Computed values

| crystal | space group | system | theory | remark | midgap formation energy [eV] |
|---|---|---|---|---|---|
| Au₂(SeO₃)₂(SeO₄) | Cmc2₁ | Cd_Au center, assuming phase equilibrium with the bulk decomposition products | r²SCAN+rVV10 with HSE06 band edges | further charges may be stable | 1.92 |
| Sc₂TeS₂ | Immm | Mg_Sc center, growth conditions giving the lowest defect formation energy | r²SCAN+rVV10 with HSE06 band edges | further charges may be stable | 0.55 |